Ba₈Bi₄O₃ (barium bismuth oxide) [I4/mmm] by HSE → computed Eg 0.00 eV